Computed values

Formula & Case & Method & Remark & Initial-state average ICOHP of the back bonds to Ru left unbroken, for surface Ru that gains 1 added S neighbours [eV] & Mean ICOHP per intact Ru–Ru back bond in the modified surface, surface Ru carrying 1 added S [eV] \\
\hline
bare Ru(10-10) following sulfur adsorption, 6.5 × 10¹⁴ cm⁻² S added & 0.92 nm² cell & r²SCAN+rVV10 & from a provisional projection; r2SCAN+rVV10's magnetism here may be an artefact & -1.59 & -1.48 \\